Simulation summary

crystal	symmetry	case	method	remark	ordinary low-field Hall coefficient RH for B ∥ a at 295 K (negative for electrons) [×10⁻¹⁰ m³/C]	295 K low-field ordinary Hall coefficient (B along c, electrons negative, holes positive) [×10⁻¹⁰ m³/C]	ordinary ⟨RH⟩ (295 K, B → 0, orientation average) [×10⁻¹⁰ m³/C]
Li₂AuSn₂	#141	r2SCAN structure	r2SCAN + Boltzmann transport with a constant mean free path	this method missed its lab check	7.57	3.04	6.06